Crystal  Symmetry  Case  Theory  Remark  Result
Pt (platinum)  Fm-3m, cubic  unsupported 1.13-nm-thick nanosheet with (111) faces, made, slab of 5 atomic layers, ordered N adlayer (7.5 atoms/nm²) on the top surface  RPBE on rescaled PBEsol geometries  -  DOS at E_F per conductor atom 1.92 states/(eV atom)
unpassivated θ-TaN(0001), Ta-terminated  -  ordered monolayer of the phosphonic acid C12H27O3P (R-PO(OH)2 → RPO3H* + ½ H2, R = dodecyl), 3.84 molecules/nm², 2 per cell  BEEF-vdW on rev-vdW-DF2 geometries  not checked against measurements  work function of the bare surface 5.25 eV
bare Ge(100), with buckled dimers (p(2×2))  -  C atom (bonded to 3 H and C; one of 2 alike) of intact adsorbed AlMe2(OiPr), coverage 0.78 per nm²  PBEsol ΔSCF on r²SCAN+rVV10 geometries  not checked against measurements  C 1s core-level shift with respect to C bound to 3 H and one C in gas-phase dimethylaluminum isopropoxide (DMAI) -0.92 eV
hydroxylated anatase TiO2(001) surface (4.7 terminal OH/nm²)  -  surface O atom (bonded to H and Ti, and to Hf of the adsorbate; 0.5 Å above the adsorbate-free surface's top heavy atom) beside intact adsorbed HfI4, areal coverage of 0.78 per square nanometer  r²SCAN+rVV10  the real surface's full reconstruction is left out  O–H bond length 0.96 Å; O–Ti bond length 2.03 Å; oxygen–hafnium bond distance to the adsorbate 2.07 Å
amorphous indium gallium zinc oxide with an atomic ratio of In:Ga:Zn = 3:1:1  -  O atom (bonded to 2 In, 1 Ga and 1 Zn at 1.99 to 2.50 Å), melt-quench model no. 6, without defects  DFT-r2SCAN  such values missed their lab check; a learned potential made the glass  ¹⁷O QCC (C_Q) -2.19 MHz; asymmetry parameter of the nuclear quadrupole interaction 0.64
pristine bixbyite-type In2O3(111)  -  F atom (bonded to 2 In of the surface; F-surface In 2.21 to 2.30 Å) of reacted NF3 (split into NO (with O from the slab, on O) and 3 × F (on In)), areal coverage of 0.56 per square nanometer  HSE06 ΔSCF on r²SCAN+rVV10 geometries  its lab check passed, but had no case like this; other products may be lower  F 1s core-level binding energy (CLBE, from the surface's pre-adsorption vacuum level, aligned to one measured peak) 689.56 eV
4H-silicon carbide  -  phosphorus–arsenic complex (PC–AsSi), C_h–Si_k site pair, total magnetization 1 μ_B (q = +1) and 0 μ_B (q = 0)  DFT-HSE06  one charge is never the lowest (negative U); the same atoms are lower as another defect; such values missed their lab check  relaxation energy in charge state +1, from the equilibrium geometry of charge state 0 0.70 eV; mean number of phonons emitted (Huang–Rhys factor) on relaxing in charge state +1 from the charge 0 geometry 21; effective harmonic phonon energy of the q = +1 potential energy curve in the +1/0 configuration coordinate diagram 31 meV; relaxation energy in charge state 0, from the equilibrium geometry of charge state +1 0.56 eV; mean number of phonons emitted (Huang–Rhys factor) on relaxing in charge state 0 from the charge +1 geometry 15; effective harmonic phonon energy of the q = 0 potential energy curve in the +1/0 configuration coordinate diagram 33 meV
amorphous indium-gallium oxide (1:2 In:Ga)  -  In atom (bonded to 6 O at 2.01 to 2.59 Å), melt-quench model no. 3, without defects  HSE06 on r²SCAN geometries  such values missed their lab check, which had only other elements; a learned potential made the glass; the sign means little, as η is near 1  nuclear quadrupole interaction constant C_Q(¹¹⁵In) -242 MHz